{"compound": "ScAuO3", "space_group": "Cmmm", "system": "neutral Li interstitial, 30-atom cell, from the pure elements", "method": "hybrid DFT (HSE06)", "remark": "doubtful: it includes the strain energy of another functional's geometry", "formation energy [eV]": -2.10}